crystal, system, theory, Bader effective charge of arsenic in the ground state [e], q_Bader(As) with the core hole (hole charge included) [e]
bare GaAs(110) surface, "surface As atom (bonded to 3 Ga, and to B of the adsorbate; 0.3 Å below the adsorbate-free surface's top heavy atom) beside intact adsorbed BCl3, θ = 0.74 nm⁻²", r2SCAN on r2SCAN+rVV10 geometries, -0.58, -0.73